Calculated properties

1. YAsO4 (yttrium arsenate) in No. 63: r2SCAN crystallographic density D_x 4.36 g/cm³, energy above the convex hull of competing phases 104 meV/atom, cohesive energy (E_coh) 5.54 eV atom⁻¹ [measured: YAsO4 (chernovite, I41/amd): density 4.866 g/cm³ (single crystal, calculated from X-ray cell)]
2. Na3Fe3Te2O12 garnet: r2SCAN+U crystallographic density D_x 4.60 g/cm³, energy above the convex hull of competing phases -14 meV/atom
3. VRu3 in P-3m1: r2SCAN crystallographic density D_x 10.84 g/cm³, energy above the convex hull of competing phases 158 meV/atom, cohesive energy (E_coh) 5.93 eV atom⁻¹, total DOS at the Fermi energy 0.72 per eV per atom
4. triclinic copper metavanadate: r2SCAN+U+rVV10 crystallographic density D_x 4.51 g/cm³, energy above the convex hull of competing phases -18 meV/atom
5. Hf6Sn3C4 in P-6m2: r2SCAN crystallographic density D_x 11.39 g/cm³, energy above the convex hull of competing phases 25 meV/atom, cohesive energy (E_coh) 6.88 eV atom⁻¹, total DOS at the Fermi energy 0.29 per eV per atom
6. MnFeAs2 in No. 12: r2SCAN crystallographic density D_x 6.69 g/cm³, energy above the convex hull of competing phases 46 meV/atom, cohesive energy (E_coh) 3.64 eV atom⁻¹, total DOS at the Fermi energy 0.62 per eV per atom
7. RbZr10O4N8 in P21/m: r2SCAN crystallographic density D_x 6.18 g/cm³, energy above the convex hull of competing phases 28 meV/atom, cohesive energy (E_coh) 6.97 eV atom⁻¹, total DOS at the Fermi energy 0.14 per eV per atom
8. IrSiAsP in P21/c: r2SCAN crystallographic density D_x 8.10 g/cm³, cohesive energy (E_coh) 4.94 eV atom⁻¹
9. Ca3SiO5 (tricalcium silicate) in No. 87: r2SCAN crystallographic density D_x 3.42 g/cm³, cohesive energy (E_coh) 6.03 eV atom⁻¹ [measured: Ca3SiO5 (rhombohedral, R3m): density 3.22 g/cm³]
10. Ta2MnSi6 in Immm: r2SCAN crystallographic density D_x 7.91 g/cm³, energy above the convex hull of competing phases 109 meV/atom, cohesive energy (E_coh) 5.52 eV atom⁻¹, total DOS at the Fermi energy 0.22 per eV per atom
11. GaTi3N3 in P4/nmm: r2SCAN crystallographic density D_x 5.40 g/cm³, energy above the convex hull of competing phases 128 meV/atom, cohesive energy (E_coh) 6.00 eV atom⁻¹, total DOS at the Fermi energy 0.37 per eV per atom
12. Ti2PtB2 in No. 65: r2SCAN crystallographic density D_x 9.18 g/cm³, cohesive energy (E_coh) 6.51 eV atom⁻¹, total DOS at the Fermi energy 0.459 per eV per atom
13. KGa3O5 in No. 19: r2SCAN crystallographic density D_x 4.17 g/cm³, energy above the convex hull of competing phases 27 meV/atom, cohesive energy (E_coh) 4.67 eV atom⁻¹
14. Ag8InAl6MoF32 in No. 2: r2SCANh crystallographic density D_x 5.16 g/cm³, energy above the convex hull of competing phases 46 meV/atom
15. K2ZnZrSe3S in No. 8: r2SCAN crystallographic density D_x 4.05 g/cm³, energy above the convex hull of competing phases 31 meV/atom, cohesive energy (E_coh) 3.84 eV atom⁻¹
16. DyCo2In in No. 51: r2SCAN crystallographic density D_x 9.12 g/cm³, energy above the convex hull of competing phases 9 meV/atom, total DOS at the Fermi energy 0.55 per eV per atom
17. Zr10N12Te3 in P-3m1: r2SCAN crystallographic density D_x 6.37 g/cm³, energy above the convex hull of competing phases 87 meV/atom, cohesive energy (E_coh) 6.43 eV atom⁻¹, total DOS at the Fermi energy 0.11 per eV per atom
18. GaO (gallium monoxide) in No. 187: rev-vdW-DF2 crystallographic density D_x 5.31 g/cm³, energy above the convex hull of competing phases 148 meV/atom
19. NiRh3O8 in No. 3: r2SCAN crystallographic density D_x 6.89 g/cm³, energy above the convex hull of competing phases 60 meV/atom, cohesive energy (E_coh) 4.52 eV atom⁻¹, total DOS at the Fermi energy 0.26 per eV per atom
20. L11 NiCu: r2SCAN crystallographic density D_x 9.33 g/cm³, energy above the convex hull of competing phases 39 meV/atom, cohesive energy (E_coh) 4.23 eV atom⁻¹, total DOS at the Fermi energy 0.58 per eV per atom
21. Sc4Se2S in No. 65: r2SCAN crystallographic density D_x 4.14 g/cm³, energy above the convex hull of competing phases 96 meV/atom, cohesive energy (E_coh) 5.03 eV atom⁻¹, total DOS at the Fermi energy 0.47 per eV per atom
22. TaRh4 in No. 87: r2SCAN crystallographic density D_x 13.66 g/cm³, cohesive energy (E_coh) 6.35 eV atom⁻¹, total DOS at the Fermi energy 0.904 per eV per atom
23. V2W3Bi in No. 139: r2SCAN crystallographic density D_x 13.28 g/cm³, energy above the convex hull of competing phases 82 meV/atom, cohesive energy (E_coh) 5.92 eV atom⁻¹, total DOS at the Fermi energy 0.52 per eV per atom
24. GdIn13Se21 in No. 146: r2SCAN+rVV10 crystallographic density D_x 5.64 g/cm³, energy above the convex hull of competing phases 15 meV/atom, cohesive energy (E_coh) 3.49 eV atom⁻¹
25. BiAs (bismuth arsenide) in No. 146: r2SCAN+D4 crystallographic density D_x 7.70 g/cm³, total DOS at the Fermi energy 0.14 per eV per atom
26. CsLi2TlTiO4 in No. 55: r2SCAN+rVV10 crystallographic density D_x 5.62 g/cm³, energy above the convex hull of competing phases 98 meV/atom, cohesive energy (E_coh) 4.75 eV atom⁻¹
27. Ca2NiSi3 in No. 69: r2SCAN crystallographic density D_x 3.11 g/cm³, energy above the convex hull of competing phases 8 meV/atom, cohesive energy (E_coh) 4.41 eV atom⁻¹, total DOS at the Fermi energy 0.37 per eV per atom
28. La24V7O45(BO3) in No. 6: HSE06 crystallographic density D_x 5.82 g/cm³, energy above the convex hull of competing phases 61 meV/atom
29. PbO2 (lead dioxide) in No. 2: r2SCAN crystallographic density D_x 8.63 g/cm³, energy above the convex hull of competing phases 80 meV/atom, cohesive energy (E_coh) 3.72 eV atom⁻¹, total DOS at the Fermi energy 0.03 per eV per atom [measured: PbO2 (P42/mnm): cohesive energy 3.34 eV per atom (heats of formation); PbO2 (phase not stated): density 9375 kg/m³ (tetragonal)]
30. LaBi (lanthanum bismuthide) in No. 139: optB86b-vdW crystallographic density D_x 6.91 g/cm³, energy above the convex hull of competing phases 365 meV/atom, total DOS at the Fermi energy 0.09 per eV per atom
31. Ti2NbMo2ReRu in Pnma: r2SCAN crystallographic density D_x 10.25 g/cm³, energy above the convex hull of competing phases 16 meV/atom, cohesive energy (E_coh) 6.27 eV atom⁻¹, total DOS at the Fermi energy 0.34 per eV per atom
32. Al2SbAs in No. 156: r2SCAN+rVV10 crystallographic density D_x 4.02 g/cm³, energy above the convex hull of competing phases 51 meV/atom, cohesive energy (E_coh) 3.71 eV atom⁻¹